interstitial Bi in amorphous Ru37Ta37N26, relaxed from the largest voids, site-averaged
functional: PBEsol on r²SCAN geometries
remark: the same calculation in r2SCAN missed its lab check; a learned potential made the glass; single hops understate the barrier to diffusion
Em of the easiest single hop: 3.65 eV
insertion energy at the transition state of the easiest hop, with respect to bulk Bi: 5.88 eV

Ti(C6H6)2* on Si-terminated C54-TiSi2(111) precovered by I* at 5.5 nm⁻², supercell area of 1.82 nm²
functional: rev-vdW-DF2
remark: this method missed its lab check on clean surfaces
adsorption energy (negative values indicate binding): -1.18 eV

[TiO(C6H5O)(OH)3]2- (solvent: water), distorted square pyramidal, singlet, ligand bound by 1 phenolic O; ligand, in any protonation state: phenolate
functional: B3LYP-D4/C-PCM with no outer waters
highest normal-mode frequency (harmonic): 3812 cm^-1

elementary step MeCpH* → (MeCp)* + H* on Rh(100), MeCpH: 1-methylcyclopentadiene
functional: r²SCAN+rVV10//rev-vdW-DF2
remark: not checked against measurements
surface reaction energy ΔE, each adsorbate in its own cell: -0.82 eV

interstitial H near the interface of amorphous Al2O3 on monolayer WSe2, 4.8 Å into the amorphous Al2O3 from interface 1, bonded to 1 O at charge +1, bonded to 2 Al at charge -1
functional: r²SCAN+rVV10
remark: one site in one model; shallow levels aren't counted; includes a wider rearrangement of the stack; its depth differs with its charge
energetically favoured charge state with the Fermi level at the valence-band maximum of single-layer WSe2: 1 e
q_stable (EF = E_CBM of monolayer WSe2): -1 e

bilayer of GaSe-type GaInS2 (S-In-Ga-S from the bottom) on GaSe-type GaInS2 (S-Ga-In-S from the bottom) in AbbA BccB stacking, stacking notation starts at the bottom, capitals mark anions
functional: rev-vdW-DF2
remark: not checked against measurements
valence band maximum with respect to the top-surface vacuum level: -6.084 eV
conduction-band minimum (CBM) measured from the upper-surface vacuum level: -4.680 eV

elementary step Mo(CO)6* → Mo(CO)5* + CO* on Mo(321) at an O precoverage of 10.8 nm⁻², 1.67 nm² of surface per periodic cell
functional: r²SCAN+rVV10//rev-vdW-DF2
remark: the same calculation in rev-vdW-DF2 missed its lab check on clean surfaces' barriers; the layer rearranges into a higher form than its reference, and a lower one may exist; the clean surface was searched harder than the layer; it binds differently on the clean surface
change in transition-state energy from the clean surface, with both energies relative to the gas: 5.34 eV

ordered Hf0.5Zr0.5O2 in P2_1, no. 4, Sc_Zr defect, atomically ordered alloy
functional: r2SCAN
number of unpaired electrons in the +1 charge state: 0.0
number of unpaired electrons in the 0 charge state: 1
number of unpaired electrons in the -1 charge state: 0.0

clean Ru(0001), band of the bend of SiH bonded to three Ru (2 modes per cell) at the reacting site after the step SiH3* → SiH2* + H* (earlier: SiH4 dissociates at its bond to H), 1.0 nm² surface cell
functional: rev-vdW-DF2
remark: such values missed their lab check in r2SCAN+rVV10; other bonds also changed, which the equation doesn't show; the product may have lower forms
intensity-weighted band center in the harmonic approximation: 478 cm^-1

bare (0001) surface of α-Al2O3, surface Al atom (bonded to 3 O, and to Se of the adsorbate; 0.3 Å above the adsorbate-free surface's top heavy atom) beside intact adsorbed H2Se, adsorption density 0.73 nm⁻²
functional: r²SCAN+rVV10
remark: at best metastable, as a reacted form is lower
Al-O bond length (min): 1.71 Å
longest Al–O bond length: 1.72 Å
distance from surface Al to the bonded Se atom of the adsorbate: 2.56 Å

SiH4 adsorbed on Si-terminated Mo3Si(110) precovered with 3.0 CO per nm², 1.35 nm² cell
functional: r²SCAN+rVV10//rev-vdW-DF2
remark: the same calculation in rev-vdW-DF2 missed its lab check on clean surfaces
adsorption energy (negative values indicate binding): -1.51 eV
ΔE_ads relative to the clean surface (positive = weaker adsorption): 0.01 eV

the aqueous oxidation of the Ge-H bond of GeH2(SiH3)-H (a cluster model of SiGe) by ClO⁻, 3 further explicit waters, etchant at 1 mol/L, one-step oxidation
functional: DLPNO-CCSD(T)/CBS//B3LYP-D4 plus ωB97M-V/SMD solvation
remark: this method missed its lab check; the change with temperature is unreliable; B3LYP-D4 and ωB97M-V disagree, so the saddle may be misplaced; only the oxidant's O transfer was searched, and its Cl transfer may be much faster; ωB97M-V's barriers for Ge and SiGe are far above those from measured etch rates
log10 of the per-bond transition state theory rate in s⁻¹ at 80 °C in 1 M etchant: -6.4